First-principles data

## InFeRuTa [F-43m]
HISS results
theoretical minimum direct band gap: 1.831 eV
Voigt–Reuss–Hill shear modulus: 147.5 GPa
Young's modulus (Voigt–Reuss–Hill average): 366.9 GPa
single-crystal elastic constant C11: 401.9 GPa
single-crystal elastic constant C12: 157.4 GPa
single-crystal elastic constant C44: 167.2 GPa

## Ca3Ga2O6 [I4/mmm], +2% uniaxial strain along [100]
DFT (r2SCAN) results
c: 19.05 Å
crystal density: 4.345 g/cm³
avg. NN distance r$_{NN}$: 2.008 Å
min. O–1NN distance: 1.860 Å
longest center-to-vertex distance in the O coordination polyhedron: 1.953 Å
average lateral strain: -0.867 %

## Al$_{2}$MgP$_{2}$ [P6$_{3}$/mmc]
DFT (r2SCAN) results
single-crystal elastic constant C44: 38.40 GPa
VRH Poisson's ratio: 0.236
longitudinal sound speed in the polycrystalline material: 7.773 km s⁻¹
v$_{t}$ (polycrystal): 4.567 km s⁻¹
Debye characteristic temperature from elastic data: 560.8 K

## Pt3Ni2Al [Cmmm]
DFT (r2SCAN) results
remark: doubtful
average volume per atom: 13.5 Å3/atom

## BeHg$_{2}$STe$_{2}$ [I-4m2]
PET-MAD-S 1.6 (machine-learned potential) results
formation energy: -0.28 eV per atom

## GaCu$_{2}$AuS$_{4}$ [Fmm2]
hybrid DFT (HSE06) results
N(E) within ~0.4 eV of E$_{F}$: 0.454 states/eV per atom

## SiO$_{2}$ [P2$_{1}$], +3% shear strain between [100] and [010]
DFT (r2SCAN) results
hole effective mass m$_{h}$* harmonically averaged over directions: 2.916 m0
strain energy E$_{s}$: 1.167 meV per atom
shear component of the stress tensor: 0.823 GPa

## Cr$_{2}$GeN [P6$_{3}$/mmc], on the lattice of Ti2GeN
hybrid DFT (HSE06) results
largest atomic spin magnetic moment: 3.090 Bohr magnetons